HgCaK2F6 (P21/c, #14)
functional: r2SCAN shifted to the HSE06 gap
optical absorption edge at 1 μm⁻¹ (direct transitions only): 5.73 eV
theoretical absorption edge offset above Eg: 0.42 eV
optical absorption edge at 10 μm⁻¹ (direct transitions only): 6.92 eV
direct-transition absorption coefficient α(589 nm): 0.00 per μm
ideal PCE at 0.5 μm absorber thickness (direct transitions only): 0.0 %

C13H19BO3 (P-1, #2)
functional: r2SCAN+rVV10 shifted to the HSE06 gap
optical absorption edge at 1 μm⁻¹ (direct transitions only): 5.05 eV
theoretical absorption edge offset above Eg: 0.04 eV
optical absorption edge at 10 μm⁻¹ (direct transitions only): 5.07 eV
direct-transition absorption coefficient α(589 nm): 0.00 per μm
ideal PCE at 0.5 μm absorber thickness (direct transitions only): 0.0 %

Pb5As3O9Cl (P63/m, #176)
functional: r2SCAN shifted to the HSE06 gap
optical absorption edge at 1 μm⁻¹ (direct transitions only): 3.80 eV
theoretical absorption edge offset above Eg: 0.15 eV
optical absorption edge at 10 μm⁻¹ (direct transitions only): 4.28 eV
direct-transition absorption coefficient α(589 nm): 0.00 per μm
ideal PCE at 0.5 μm absorber thickness (direct transitions only): 0.3 %

CuNa2PS4 (I-4, #82)
functional: r2SCAN shifted to the HSE06 gap
optical absorption edge at 1 μm⁻¹ (direct transitions only): 3.46 eV
theoretical absorption edge offset above Eg: 0.08 eV
optical absorption edge at 10 μm⁻¹ (direct transitions only): 3.60 eV
direct-transition absorption coefficient α(589 nm): 0.00 per μm
ideal PCE at 0.5 μm absorber thickness (direct transitions only): 1.4 %

KCs3Sb2O5 (Cm, #8)
functional: r2SCAN+rVV10 shifted to the HSE06 gap
optical absorption edge at 1 μm⁻¹ (direct transitions only): 3.55 eV
theoretical absorption edge offset above Eg: 0.05 eV
optical absorption edge at 10 μm⁻¹ (direct transitions only): 3.97 eV
direct-transition absorption coefficient α(589 nm): 0.00 per μm
ideal PCE at 0.5 μm absorber thickness (direct transitions only): 1.0 %

Li2ReCl6 (Pnnm)
functional: r2SCAN shifted to the HSE06 gap
optical absorption edge at 1 μm⁻¹ (direct transitions only): 3.12 eV
theoretical absorption edge offset above Eg: 0.10 eV
optical absorption edge at 10 μm⁻¹ (direct transitions only): 3.37 eV
direct-transition absorption coefficient α(589 nm): 0.00 per μm
ideal PCE at 0.5 μm absorber thickness (direct transitions only): 2.5 %

C9H17B10NO (P-1)
functional: r2SCAN+rVV10 shifted to the HSE06 gap
optical absorption edge at 1 μm⁻¹ (direct transitions only): 4.62 eV
theoretical absorption edge offset above Eg: 0.00 eV
optical absorption edge at 10 μm⁻¹ (direct transitions only): 4.65 eV
direct-transition absorption coefficient α(589 nm): 0.00 per μm
ideal PCE at 0.5 μm absorber thickness (direct transitions only): 0.0 %

Yb3B5O12 (Pmna, #53)
functional: r2SCAN shifted to the HSE06 gap
optical absorption edge at 1 μm⁻¹ (direct transitions only): 4.41 eV
theoretical absorption edge offset above Eg: 0.02 eV
optical absorption edge at 10 μm⁻¹ (direct transitions only): 4.75 eV
direct-transition absorption coefficient α(589 nm): 0.00 per μm
ideal PCE at 0.5 μm absorber thickness (direct transitions only): 0.0 %